Within DFT-PBEsol, O-doped wurtzite AlN with O on 6.25% of anion sites and charge-compensating vacancies on 2.08% of cation sites ((0001) film at +2% biaxial strain, Al47N45O3 cell, uniform polarization reversal through the layered hexagonal structure) is found to have a spontaneous polarization (half the charge switched along c) of 119.6 μC/cm².